* Al2InSc3N6 (C2/m), neutral In-on-Sc antisite defect (In(Sc)) (site 2 of 2), 36-atom cell: hybrid DFT (HSE06) calculated largest gap near EF 2.559 eV, calculated HOMO-LUMO gap 2.559 eV
* Sn6Cu5Au (R-3), (11-20) surface plane, 7.2 Å film: MACE-MPA-0 (machine-learned potential) E_surf 0.58 J/m²